Computed values

- bare NiAl(110) surface, ordered monolayer of the carboxylic acid C12H25NO2 (R-COOH → RCOO* + ½ H2, R = 11-aminoundecyl), grafting density 4.33 molecules/nm², 1 per simulation cell: rev-vdW-DF2 number of gauche dihedrals in the tail chains 0 per cell, avg. no. of bonds to substrate 2 per molecule, mean bonding distance between oxygen in the molecule and aluminum in the surface 1.90 angstrom
- (100) facet of LiF, ligand transfer F* + PCl3 → Cl* + PFCl2, which hands Cl to a top Li atom (originally bonded to 5 F), 1.18 nm² surface cell: r2SCAN+rVV10 (remark: the saddle covers only part of the step) TS Bader partial charge on the reacting F atom -0.84 e, TS Bader partial charge on the reacting P atom 1.76 e, TS Bader partial charge on the reacting Cl atom -0.79 e
- one adsorbed Y atom on an Au(111) substrate: PBEsol (remark: the same calculation in r2SCAN+rVV10 missed its lab check on barriers) hopping diffusion barrier E<sub>hop</sub> along the lowest-barrier direction 0.071 eV, adatom–surface atom exchange barrier, E<sub>ex</sub> 0.495 eV
- IGZO (P2/m, monoclinic), Al-O pair (Al<sub>Ga</sub>–O<sub>i</sub>), cation-ordered structure, total magnetic moment 1 μB for q = -1 and 0 μB for q = -2, metastable configuration at q = -2: DD-r2SCAN (remark: one charge is never the lowest (negative U); the pair isn't bound at some charges) configuration-coordinate difference ΔQ between the q = -1 and q = -2 equilibrium geometries 6.50 amu^½ Å, maximum atomic displacement between charge states -1 and -2 0.76 angstrom
- zinc-blende boron nitride, C-O pair (C<sub>B</sub>–O<sub>N</sub>), charge 0, C3v symmetry, atom: the defect's C, with 3 N as neighbours: HSE06 at r2SCAN's lattice Einstein wavenumber ν̃_E in the stiffest direction with the remaining atoms held fixed (supercell of 96 sites, one k-point) 1065 cm^-1
- 4H-silicon carbide, Sc-vacancy pair (Sc<sub>Si</sub>–V<sub>C</sub>), 4H polytype, charge -2, spin 1/2, on the hexagonal site of C and the quasi-cubic site of Si, about Cs symmetry, nucleus: Si with 4 C at 1.85 to 1.89 Å, 5.25 Å from the atom with the most spin, mean of 2 alike: DD-PBE0 on HSE06 geometries local spin population from Voronoi analysis 0.007 electrons
- cubic scandium(III) oxide, Pd interstitial: r2SCAN d<sub>min</sub>(Pd–O), q = +4 2.02 angstrom, d<sub>min</sub>(Pd–O), q = +1 2.17 angstrom, d<sub>min</sub>(Pd–O), q = 0 2.16 angstrom
- α-quartz germanium oxide (P3<sub>1</sub>21, trigonal), Mg atom occupying a Ge lattice site, total magnetic moment 4 μB for q = +2 and 3 μB for q = +1, metastable configuration at q = +1: HISS (remark: it has rearranged away from the named sites; the same atoms are lower as another defect; the spin is unsure; such values missed their lab check) photon energy of vertical emission on electron capture at charge +2, if radiative 3.97 eV, optical ionization energy (vertical) for electron detrapping from charge +1 6.70 eV, vertical luminescence energy for valence-band hole capture, initial defect charge +1 0.22 eV, vertical optical transition energy for hole ionization at q = +2 2.94 eV
- Mg on In's site near the interface of amorphous HfO2 on amorphous In3GaZn2O8, 1.1 Å into the amorphous In3GaZn2O8 from interface 2, at a site bonded to 6 O: HISS (remark: one site in one model; a metastable level in HSE06; not converged with the cell's size; the same calculation in HSE06 missed its lab check) defect level (0/-1) above E<sub>V</sub> of a-In<sub>3</sub>GaZn<sub>2</sub>O<sub>8</sub> 1.54 eV
- gas-phase dissociative ionization e⁻ + WCl5(NEt2) → WCl5 + NEt2⁺ (rearranged) + 2 e⁻: B2GP-PLYP-D3(BJ)//ωB97X-D3(BJ) (remark: not checked against measurements) thermodynamic threshold (T = 0 K) 7.65 eV
- product complex of the gas-phase abstraction Cu(iPr-amd) + O → Cu(CH3CH(CH3)NC(CH2)NCH(CH3)CH3) + OH, triplet; iPr-amd: N,N'-diisopropylacetamidinate: ωB97X-D3(BJ) S − S(separated reactants) at 298 K and 1 bar -118.9 J/(mol K), internuclear distance R(Cu–O) of the additional bond between the two reactant fragments 1.79 angstrom, order of the additional copper-oxygen bond between the two reacting species from Mayer analysis 1.06, Hirshfeld partial charge summed over the first reactant's atoms 0.50 e, α minus β electron population on the first reactant's atoms 1.85
- amorphous GeS2, reaction S-S + HCl → S-Cl + H-S of one molecule with one S-S bond, at one 2.05 Å bond picked for a low transition state, with the attacked S bonded to 1 S and 1 Ge, and the leaving S to 1 S and 1 Ge at an angle of 100° to the bond: PBE0-D3(BJ) on r2SCAN+rVV10 geometries (remark: a learned potential made the glass; the highest of 2 saddles; the attacked bond doesn't fully break) computed E<sub>g</sub> (Γ point, TS) 3.08 eV
- amorphous HfO<sub>2</sub>/amorphous InGaZn<sub>4</sub>O<sub>7</sub> heterostructure, Ga atom (bonded to 4 O at 1.82 to 1.93 Å; 2.8 Å from the defect's centre; 0.8 Å into the amorphous InGaZn4O7 from the interface) at an O vacancy (charge +2; 0.6 Å into the amorphous InGaZn4O7 from the interface) in a stack: PBEsol ΔSCF on HSE06 geometries (remark: atoms' shifts narrowly missed their lab check; one small model of the interface; includes a wider rearrangement of the stack) ΔBE (Ga 2p, same atom, with defect minus without) 0.12 eV, initial-state component of the Ga 2p CLS vs. the same atom in the defect-free cell 0.16 eV, core-hole screening contribution to the Ga 2p shift with respect to the same atom in the absence of the defect -0.04 eV
- hydroxylated m-ZrO<sub>2</sub>(-111) slab with 4.5 bridge-bonded OH per nm² of surface, B atom (bonded to 3 Cl, and to O of the surface) of intact adsorbed BCl3, surface coverage 0.75 nm⁻²: r2SCAN ΔSCF on r2SCAN+rVV10 geometries (remark: its lab check passed, but had no case like this; a bond of the surface opens) B 1s BE (vs. E<sub>vac</sub> of the adsorbate-free surface, one-point calibration to experiment) 197.98 eV
- antimonselite (antimony(III) selenide), As atom occupying a Se lattice site, at the 4c position, 5 × Sb at ⟨d⟩ = 3.00 Å: r2SCAN+rVV10 Q<sub>Bader</sub>(As), q = +5 0.51 e, Q<sub>Bader</sub>(As), q = -1 -0.59 e
- H-covered (2×2)-In<sub>0.5</sub>Ga<sub>0.5</sub>P(001), band of the P-Zn stretch of Zn bonded to C and P (mixed with the motion of the slab's own bonds; one mode per cell) at the reacting site after the step Zn(CH3)2(g) + H* → ZnCH3* + CH4(g) (at a surface P atom; with one H on each dimer), cell area 1.3 nm²: PBEsol (remark: the product may have lower forms) average length of the stretching bonds 2.249 angstrom